r2SCAN+rVV10 gives TlNpSe2F (P21/m) a calculated direct band gap of 1.07 eV and a calculated E_gap with SO coupling of 0.95 eV.